Simulation summary

2H-TaSe2 in P63/mmc | r²SCAN | width of the clear window above the lowest plasmon: 0.50 eV | width of the hyperbolic range of photon energy: 0.47 eV | chroma C*: 7 | lightness L*: 59 | redness a*: -4 | yellowness b*: -5